| Crystal | Space group | Theory | D<sub>calc</sub> [g cm⁻³] | Average nearest-neighbor distance ⟨d<sub>NN</sub>⟩ [angstrom] | a-axis length [angstrom] | Cell length b [angstrom] | Unit-cell edge length c [angstrom] | d<sub>avg</sub> (S site to first-shell neighbours) [angstrom] |
|---|---|---|---|---|---|---|---|---|
| MgAs<sub>4</sub>S<sub>8</sub> | No. 2 | r2SCAN+D3(BJ) | 3.299 | 2.334 | 6.839 | 7.164 | 7.841 | 2.415 |